First-principles data

ordered In0.5Al0.5Sb (P-4m2, no. 115), Sb interstitial | r2SCAN+rVV10 with HSE06 band edges (remark: further charges may be stable) | luminescence band width at 300 K for capture of a hole by the defect with charge -1: 0.21 eV
Ca3Zn4In2 (C2/m, no. 12) | r²SCAN | average volume per atom: 23 Å³ per atom
C7H8CuIN2O(001) (P-1, no. 2), H termination above H (out of CH), half a plane of C, C (out of CH), 2 H, C and H, from the bulk band edges | r2SCAN+rVV10 | E_vac − E_CBM: 2.1 eV
FeTi2O5(100) (Cmcm, no. 63), FeTi2O5 termination above FeTi2O5 | r2SCAN+U | surface energy γ: 0.9 J/m^2
diamond cubic Si, substitutional Ge next to a C interstitial defect | HSE06 (remark: shallow levels aren't counted) | highest stable q: 1 e | lowest stable net charge: -1 e
Na2Ge3P3 (C2/m, no. 12), missing Ge atom, Wyckoff position 4i (0.33, 0, 0.24), at the chemical potential limit that most favours the defect | r2SCAN with HSE06 band edges (remark: further charges may be stable) | ΔHf (EF = E_VBM + Eg/2): 1.45 eV
CuTe2I (P21/c, no. 14) | HSE06 | calculated monolayer band gap: 1.83 eV
Be2Sn2As3P(100) (C2, no. 5), half a plane of As termination above BeSn | r²SCAN | outward relaxation of surface As atoms relative to the slab center: 0.02 Å
ZnSnAsP (I212121, no. 24), Al at the Zn position, in the growth limit that most favours this defect | r2SCAN with HSE06 band edges | ΔHf (EF = E_VBM + Eg/2): 0.25 eV
Ba3Si2As4 (C2/c), interstitial H | DD-RSH-CAM | (1+/1-) defect level above the top of the valence band: 0.96 eV | (1+/1-) defect level below the bottom of the conduction band: 0.47 eV
Ga2SnO4 (Ama2), (010) surface, ending in Sn over 2 O, from the bulk band edges | r²SCAN | ionization energy: 5.9 eV
CrCoSi(100) (Pnma, no. 62), Cr termination above Co | r²SCAN | μ_loc (topmost Cr atoms): 3.39 μ_B | μ_loc (topmost Co atoms): 0.85 μ_B
Ca3Zn3Te2O12 garnet, missing O atom, in the growth limit that most favours this defect | r2SCAN with HSE06 band edges (remark: further charges may be stable) | formation energy in the +2 charge state with the Fermi level at the valence band maximum: -2.69 eV | formation energy in the +1 charge state with the Fermi level at the valence band maximum: -0.66 eV | formation energy in the 0 charge state with the Fermi level at the valence band maximum: 1.59 eV
RbCdI2Cl (P21/m) | r2SCAN+rVV10 | calculated minimum direct band gap with spin-orbit coupling: 3.12 eV
Ag2GaAlO4 (P-3m1, no. 164), Dy at the Ag position | r2SCAN with HSE06 band edges (remark: further charges may be stable) | luminescence band width at 300 K for capture of a hole by the defect with charge +1: 0.36 eV
Cr3Si(110) (Pm-3n, no. 223), Cr termination above Cr and Cr | r²SCAN | electron work function: 4.0 eV [lab value: Cr3Si (phase not stated): work function 3.23 eV (1400 K, thermionic emission)]